Q: What does r²SCAN+rVV10 give for a hexagonal ZnO(10-10)/tetragonal YVO4(110) junction?
A: The work of separation is 1.04 J/m², the shortest distance across is 2.06 Å and the interface dipole is -0.614 eV.

Task: estimate the r²SCAN+rVV10 result for I4/mmm NbGa3(001) on Fm-3m MgO(100) (remark: this method failed a lab check: work of separation).
Answer: work of separation 0.578 J/m²

Task: estimate the r²SCAN+rVV10 result for C2/c BiO2(111) on C2/c Nb2O5(111).
Answer: work of separation 1.79 J/m², shortest distance across 1.97 Å and interface dipole 0.226 eV

Task: estimate the r²SCAN+rVV10 result for Ru(0001) on C-ended MoC(0001) (tungsten carbide structure).
Answer: work of separation 6.78 J/m², work of adhesion (at most twice the metal's surface energy) 6.48 J/m², contact angle 0 degrees and spacing 1.37 Å